Calculated properties

We ran HISS on O-vacancy defect in a-In-Ga-Zn-O of metal composition In:Ga:Zn = 3:1:2 (atomic) (168-atom sample no. 6) (remark: a learned potential made the glass; not checked against measurements; the highest saddle's energy is only estimated; corrected for the glass's own relaxation; a lower path may be missing) and found that its long-range migration barrier from the lowest-energy site, charge state +2 is 1.62 eV.
We ran B2GP-PLYP-D3(BJ)//ωB97X-D3(BJ) on the gas-phase dissociative electron attachment e⁻ + pyrrolidine → NC4H8 + H⁻ (remark: not checked against measurements) and found that its Eth (thermochemical, 0 K) is 3.26 eV.
When the third transition state in the aqueous cleavage of the Ge-O bond of GeCl3-OGeH3 (a cluster model of GeO2) by HF with H3O⁺ (3 further explicit waters, etchant at 1 mol/L, its parts already together, associative path; at this point: Ge-O forms and H transfer) is calculated with ωB97M-V/SMD//B3LYP-D4, the Wiberg bond index of the Ge–O bond to the leaving group is 0.53, the IAO net charge q(Ge) of the central atom is 1.30 e, the leaving O atom charge (IAO) is -0.74 e and the Wiberg bond index (WBI) for the incipient Ge–O bond is 0.05.
We ran ωB97M-V/SMD//B3LYP-D4 on the aqueous cleavage of the Ge-F bond of Ge(OH)3-F by H2O2 (keeping its O-O bond) (3 further explicit waters, etchant at 1 mol/L, associative path) (remark: this method missed its lab check) and found that its ΔE_elec of the reactant complex vs. separated reactants is -48.1 kJ mol⁻¹, its electronic energy of the first transition state (Ge-O bond formation) relative to the separated reactants is -27.2 kJ mol⁻¹, its first-intermediate (adduct) electronic energy relative to the free reactants is -42.7 kJ mol⁻¹, its ΔE_elec of the H-transfer transition state TS2 vs. separated reactants is -32.9 kJ mol⁻¹, its INT2 (adduct) electronic energy relative to infinitely separated reactants is -40.1 kJ mol⁻¹ and its electronic energy of the third transition state relative to the separated reactants (Ge-F breaks and 2 H transfers) is -4.9 kJ/mol.
When the reaction [C4H9S]* + RuCp2 → C5H5* + [C4H9S]Ru(C5H5) (RuCp2 = bis(cyclopentadienyl)ruthenium) at a full inhibitor layer of butanethiol (bound by BuSH → C4H9S* + ½ H2; 5.7 per nm²) on clean (0001) facet of Ru (1.57 nm² cell) is calculated with r²SCAN+rVV10 (remark: not checked against measurements), the overall energy change of reaction from isolated reactants to isolated products is 2.93 eV.
When a C atom (in CHF2; bonded to H and 2 F, and to O of the surface) of reacted CF2 (turned into CH2F2O (with H2O from the slab, with no bond to the surface)) on amorphous Al₂O₃ with 7.2 OH groups/nm² (coverage 0.90 per nm²) is calculated with PBEsol ΔSCF on r²SCAN+rVV10 geometries (remark: not checked against measurements; one small patch, and a learned potential made the glass; the surface is metastable, as it has a lower form; other products may be lower), the C 1s XPS peak shift in binding energy, referenced to C with 2 bonded F neighbours in CF₂ vapour is -0.93 eV.
We ran r²SCAN+rVV10 on the band of the bend of GeH bonded to three Si (2 modes per cell) at the reacting site after the step SiH2Cl2(g) → SiHCl2* + H* (at neighbouring atoms of two dimers in one row (bare Ge and bare Ge)) on clean Si(001)-2×1 (2.4 nm² cell) (remark: the product may have lower forms) and found that its ω_harm (intensity-weighted mean) is 574 cm⁻¹ and its ν̃_harm with H replaced by ²H is 409 cm⁻¹.
When an In atom (neighbours O at 2.11, 2.14, 2.14, 2.16 and 2.43 Å; H at 1.89 Å; nearest metal In at 3.23 Å; 1.89 Å from the defect) at interstitial H (charge -1; as H on metal; nearest metals In at 1.9 Å, In at 1.9 Å, In at 2.6 Å, In at 2.6 Å and In at 3.8 Å) in glassy In₂O₃ is calculated with r2SCAN meta-GGA (remark: not checked against measurements; a learned potential made the glass; usually not the lowest form at this charge; without the cell's charged background, about 0.2 eV higher per unit of positive charge; with the core hole its sign may differ), the In 1s binding energy shift in the initial-state approximation, relative to the In mean in the pristine film is -0.10 eV and the initial-state chemical shift of the In 1s XPS binding energy from the same atom's defect-free value is -0.11 eV.
We ran DFT-LDA on Be-doped rock-salt MgO (2 Be replacing Mg in 16 formula units) (one quasi-random cell, (001) film at +2% biaxial strain, space group P1) (remark: not checked against measurements) and found that its strain-induced energy change ΔE from the zero-stress state is 11.7 meV per formula unit and its mean of the two in-plane principal stresses (tension taken as positive) is 5.0 GPa.
When an O atom (neighbours Zn at 1.91 Å (which has 4 O), In at 2.02 Å (6 O), In at 2.03 Å (6 O)) in amorphous In-Ga-Zn oxide (In:Ga:Zn = 3:1:1) (defect-free, quenched sample 1, 1 eV broadening, energy scale calibrated to ZnO's measured peak) is calculated with r²SCAN with a full core hole (remark: not checked against measurements; a learned potential made the glass), the maximum cross-section σ_max of the 1st of 4 O K-edge absorption peaks is 0.89 Mb, the σ_peak (O K-edge, 2nd of 4 peaks) is 0.70 Mb, the σ_abs at the 3rd of 4 O K-edge peaks is 0.59 Mb and the O K-edge XAS intensity at the top of peak 4 of 4 (as a cross section) is 0.46 Mb.
When an N atom (in a molecule with no bond to the surface; bonded to H and 2 Si; accepting an H bond from O) of intact adsorbed SiMe3(NHSiMe3) on low-cristobalite SiO₂ (101) facet terminated by single silanols at 4.9/nm² (coverage 0.61 per nm²) is calculated with r²SCAN ΔSCF on r²SCAN+rVV10 geometries (remark: not checked against measurements), the core-level N 1s binding-energy shift (relative to N bonded to H and 2 Si in gaseous SiMe3(NHSiMe3)) is 0.47 eV, the initial-state part of the N 1s shift (relative to N bonded to H and 2 Si in gaseous SiMe3(NHSiMe3)) is 1.12 eV and the final-state (screening) part of the N 1s shift (relative to N bonded to H and 2 Si in gaseous SiMe3(NHSiMe3)) is -0.65 eV.
We ran RPBE//rev-vdW-DF2 on the surface reaction PF(ads) → F(ads) + P(ads) on Al/Ni-terminated NiAl(110) (remark: the saddle is mainly another motion than the bond's breaking) and found that its Ea from the adsorbed reactant is 0.48 eV.
When the gas-phase dissociative ionization e⁻ + Rh(CO) → Rh⁺ + CO + 2 e⁻ is calculated with r²SCAN-D4//ωB97X-D3(BJ) (remark: not checked against measurements; an atom's spin-orbit lowering may be too small), the Eth (thermochemical, 0 K) is 10.12 eV.
When substitutional Mg at a lattice site 1.9 Å below the ferromagnetic Co(0001) surface is calculated with BEEF-vdW on rescaled rev-vdW-DF2 geometries (remark: the same calculation in rev-vdW-DF2 missed its lab check on pure metals), the E_f(Mg_Co) vs. solid Mg and FM bulk Co is 0.78 eV and the E_seg (vs. equivalent site 4.0 Å deep, negative when this site is preferred) is 0.05 eV.
We ran CCSD(T)//ωB97X-D3(BJ) on gaseous GeH3(tBu) (name: (tert-butyl)germane) (remark: not checked against measurements) and found that its IE_v is 9.84 eV and its first adiabatic ionization energy is 8.86 eV.
We ran ωB97M-V//ωB97X-D3(BJ) on the gas-phase dissociative electron attachment e⁻ + SnMe3(SMe) → SnMe3 + SMe⁻ (remark: not checked against measurements) and found that its Eth (thermochemical, 0 K) is 1.28 eV.
When H interstitial in amorphous Ga₂O₃ (180-atom sample no. 1, Fermi level at the conduction band minimum, against ½H2) is calculated with r2SCAN meta-GGA (remark: a learned potential made the glass; not checked against measurements), the formation energy at the most stable site in charge state +1 is -0.37 eV, the formation energy at the energetically preferred site for net charge -1, taking only the hydride form for the -1 state is 0.50 eV and the most-stable-site formation energy (charge -1, OH plus two adjacent trapped electrons) is 0.31 eV.
We ran HSE06 (partly with r²SCAN force constants) + T-matrix and Boltzmann transport on substitutional Sn on the C site in 4H-SiC (4H polytype, hexagonal (h) C site, charge +1, 1 unpaired electron, no free-carrier scattering, averaged over directions) (remark: the same calculation in r2SCAN missed its lab check on dopants that give free carriers; the defect's scattering is probably a little low; leaves out scattering by the defect's spin or reorientation; rough, as it's largely extrapolated to long waves; rough, as its electronic state depends on the k-points) and found that its lattice thermal conductivity κL (300 K, 1e21 defects/cm³) is 37.7 W/m-K.
When the reaction Ru(tmm)(CO)3 → Ru(tmm)(CO)2* + CO* (Ru(tmm)(CO)3 = tricarbonyl(trimethylenemethane)ruthenium) at a full inhibitor layer of ethanol (bound by EtOH → C2H5O* + ½ H2; 4.2 per nm²) on clean (111) facet of Pt (1.67 nm² cell) is calculated with r²SCAN+rVV10 (remark: not checked against measurements; the reference layer relaxed to a lower form), the energy of the adsorbed products relative to the separated reactants is -0.71 eV.
We ran B3LYP-D4/C-PCM with 12 explicit outer waters on aqueous-phase H₂SO₃ (singlet, protonated at O ×2; ligand, in any protonation state: sulfite) and found that its average number of solute–outer water hydrogen bonds with the solute as donor is 2 and its average number of hydrogen bonds accepted from outer-sphere water molecules is 3.7.
When substitutional Ba on the Ge site in GeSi₃ (space group P4̄m2) (an ordered alloy) is calculated with DD-RSH-CAM (remark: a charge may not be stable; a further charge may be stable; this method missed its lab check), the lowest stable charge state q is -2 e.
When single Li atom on freestanding GaSe monolayer with one Se vacancy in the top Se layer (where it lands from above) is calculated with r²SCAN+rVV10 (remark: this method missed its lab check), the height above the mid-plane of the sheet is 3.51 angstrom.
When the gas-phase oxidative addition Ru(cymene) + H2O → RuH(cymene)(OH) (cymene: p-cymene) is calculated with ωB97X-D3(BJ) (ωB97X-V for some structures), the entropy of activation at 298 K and 1 bar relative to the separated reactants on the triplet path is -145.9 J/(mol K) and the zero-point energy contribution to the activation enthalpy relative to the separated reactants on the triplet pathway is -3.1 kJ mol⁻¹.
We ran ωB97M-V/SMD//B3LYP-D4 on the aqueous cleavage of the Si-C bond of Si(OH)3-CH2Cl (a cluster model of a low-k film, as made or after a plasma) by F⁻ (3 further explicit waters, etchant at 1 mol/L, associative path) (remark: this method missed its lab check) and found that its contribution of the gas-phase electronic energy to Δ‡G at T = 25 °C is -52.8 kJ mol⁻¹, its continuum solvation term of the activation Gibbs energy ΔG‡ at 25 °C is 109.8 kJ mol⁻¹, its ΔZPVE term in ΔG‡ (25 °C) is 8.8 kJ mol⁻¹, its thermal enthalpy term in the activation free energy at 25 °C is -3.9 kJ mol⁻¹ and its entropy term (-TΔS) of the free energy barrier at 25 °C is 62.7 kJ mol⁻¹.
We ran LAK on r²SCAN geometries on an In atom (bonded to 6 O; 3.98 Å from the defect) at an O vacancy (charge 0; the missing O was bonded to 3 In and 1 Ga; nearest metals In at 1.9 Å, In at 2.2 Å, In at 2.5 Å, Ga at 3.1 Å and Ga at 3.5 Å) in amorphous oxide of In and Ga in the atomic ratio 3:1 (remark: such values missed their lab check, which had only other elements; a learned potential made the glass; it may ionize in a larger cell; includes a lasting rearrangement of the glass; the sign means little, as η is near 1) and found that its ¹¹⁵In quadrupole coupling C_Q (eQV_zz/h) is 175 MHz.
We ran r2SCAN meta-GGA on polar orthorhombic HfO₂ (space group Pca2₁) ((011) film at +1% biaxial strain, uniform polarization reversal through the tetragonal structure) (remark: not checked against measurements; the tetragonal structure is no minimum here, so the path may pass by others) and found that its polarization switching barrier is 87.0 meV per formula unit and its half the switched polarization along c is 49.3 μC cm⁻².
We ran B2GP-PLYP-D3(BJ)//ωB97X-D3(BJ) on the gas-phase dissociative electron attachment e⁻ + Hdmae → (CH3)2NCH2CH2⁻ + OH (parent molecule: 2-dimethylaminoethanol) (remark: not checked against measurements) and found that its Eth (thermochemical, 0 K) is 3.83 eV.
We ran PBE0-D3(BJ) on gaseous NbBr2 and found that its permanent electric dipole moment is 0.51 D, its highest occupied molecular orbital (HOMO) energy is -6.46 eV, its theoretical HOMO–LUMO gap is 3.33 eV, its ZPVE is 3.4 kJ mol⁻¹, its molar entropy under standard conditions of pressure, 298 K is 328 J/(mol K) and its harmonic wavenumber of the most intense infrared absorption is 324 cm⁻¹.
We ran r²SCAN+rVV10 on t-phase ZrO₂ (space group P42/nmc) with 6.25 cation% Sc and 6.25 cation% Nb (stress-free, one quasi-random Zr28Sc2Nb2O64 cell) and found that its Born effective charge Z* of Sc (average) is 4.10 e, its Born effective charge Z* of Zr (average) is 5.46 e, its Born effective charge Z* of Nb (average) is 6.20 e and its Born effective charge Z* of O (average) is -2.71 e.
We ran transition-state theory on r²SCAN+rVV10 on the etch step *ZnF + HF(g) → *ZnF-F + H (on 1 O) (HF splitting its H-F bond) on fluorinated wurtzite ZnO(0001), with 5.6 bridging F per nm² (at a site with one O that starts bonded to Zn at 1.93, Zn at 1.93, Zn at 1.93 and Zn at 1.98 Å, 1.08 nm² cell) (remark: not checked against measurements; a barrierless path may exist; the polar slab has an unscreened field) and found that its log10 reaction rate (s⁻¹ per free site, from gas, 1 Torr, 250 °C) is 1.7, its log10 reaction rate (s⁻¹ per free site, from gas, 1 Torr, 600 °C) is 2.1, its log10 of the rate constant in s⁻¹ for reaction from the adsorbed state at 25 °C is -6.0, its log10 of the rate constant in s⁻¹ for reaction from the adsorbed state at 250 °C is 2.2 and its log10 of the rate constant in s⁻¹ for reaction from the adsorbed state at 600 °C is 6.6.
When the step in which adsorbed IrCl₃ and adsorbed Si react to give adsorbed IrCl₂ and adsorbed SiCl on Ir(111) is calculated with harmonic transition-state theory on rev-vdW-DF2 (remark: this method missed its lab check on barriers; the barrier may be too low, as DFT didn't follow the whole path; a lower minimum lies just before the saddle), the log₁₀(k1/s⁻¹), forward step, per site with θ = 1 for each adsorbed reactant, T = 200 °C is 12.0, the log₁₀(k1/s⁻¹), forward step, per site with θ = 1 for each adsorbed reactant, T = 300 °C is 12.1 and the log₁₀(k1/s⁻¹), forward step, per site with θ = 1 for each adsorbed reactant, T = 400 °C is 12.1.
We ran harmonic transition-state theory on optB88-vdW//rev-vdW-DF2 on the elementary step AlH₂I* → AlHI* + H* at the Al/Sc-terminated (111) surface of Al₃Sc (remark: the same calculation in rev-vdW-DF2 missed its lab check on barriers) and found that its log10 k_fwd (s⁻¹) at 200 °C is 11.8, its log10 k_fwd (s⁻¹) at 300 °C is 11.8, its log10 k_fwd (s⁻¹) at 400 °C is 11.9, its log10 kb (s⁻¹ per site, unit coverages) at 300 °C is 8.8 and its log10 of the reactive sticking probability at 300 °C is 0.0.